First-principles data

Within SCAN+rVV10, In₃Ga₂Bi₅ (P4/mmm, No. 123) is found to have a calculated band gap of 0.0 eV.
YPd₂ (Fd3̄m, No. 227) was studied in HSE06 hybrid DFT, where its mean atomic volume equals 19 Å^3/atom.
Mn₂Co₃Ge (P3̄m1, No. 164) was studied in rMS-RPBEl, where its density of electronic states g(E) within roughly 0.2 eV on either side of the Fermi level equals 0.355 states/eV per atom, its spin polarisation near the Fermi level equals 97.41 % and its highest spin moment of any atom equals 3.079 Bohr magnetons.
Within DFT (PBEsol), Hf₅Zn₂Al (I4/mmm, No. 139) (on the lattice of Ti5Zn2Al) is found to have a density of electronic states g(E) within roughly 0.2 eV on either side of the Fermi level of 0.681 states/eV per atom, a G_VRH of 79.72 GPa, a Young's modulus E in the Hill approximation of 213.6 GPa, an elastic stiffness c11 of 292.2 GPa, an elastic stiffness c12 of 183.7 GPa and an elastic stiffness c13 of 192.6 GPa.
Ti2Cl3Br3 (Amm2) (-1.5% biaxial strain in the (010) plane) was studied in HSE06+D3(BJ), where its calculated band gap equals 1.4 eV.
BiSF (P3m1, No. 156) was studied in r2SCAN+D3(BJ), where its CBM effective mass equals 0.42 m_0.
In3Al3P2As4 (P3m1) (+1.5% biaxial strain in the (0001) plane, other dimensions held) was studied in PBEsol+D3(BJ), where its calculated band gap equals 0.6 eV.
Within DFT (PBEsol), IrCo₂Cu₂Al (Imm2, No. 44) is found to have a lattice constant a of 4.135 angstrom, a cell length b of 4.924 angstrom, a lattice parameter c of 7.174 angstrom, a crystal density of 10.55 g/cm3, an avg. NN distance r_NN of 2.403 angstrom and a smallest first-neighbour distance of aluminum of 2.411 angstrom.
Within HSE06 hybrid DFT, lithium hexafluoromolybdate(IV) (P312, No. 149) is found to have a highest spin moment of any atom of 1.769 Bohr magnetons.
Within PET-OMAD-S (machine-learned potential), Y₄Au₃Zn (P4/mmm, No. 123) (-1% biaxial strain in the (001) plane) is found to have an E_strained − E_unstrained of 1.604 meV/atom and a mean in-plane stress σ_∥ (positive = tensile) of -1.154 GPa.
Within r2SCAN meta-GGA, Bi₈Te₃ (R3̄m, No. 166) is found to have a mean atomic volume of 36 Å^3/atom.
Cs₃BiO₄ (Imm2, No. 44) was studied in MACE-MPA-0+D3(BJ) (machine-learned potential), where its ΔE_f equals -1.4 eV atom⁻¹.